Formula & Case & Theory & Remark & Mean energy of the third-lowest Ti d level in the conduction band (above the valence band edge) [eV] & Bottom of the third-lowest Ti d level in the conduction band (above the valence band edge) [eV] & Top of the third-lowest Ti d level in the conduction band (above the valence band edge) [eV] & Filling of the third-lowest Ti d level in the conduction band [%] & Share on Ti of the third-lowest Ti d level in the conduction band [%] \\
\hline
Zn-site-doped InGaZnO₄ (R3m, Ti/(Ti + Zn) = 6.25 at.%, N_Ti = 7.7×10²⁰ cm⁻³) & crystal with separate Ga and Zn layers, neutral dopants in a periodic supercell, undoped r2SCAN lattice parameters, without SOC & TASK on r2SCAN geometries & not checked against measurements & 5.33 & 5.12 & 5.52 & 0.0 & 54 \\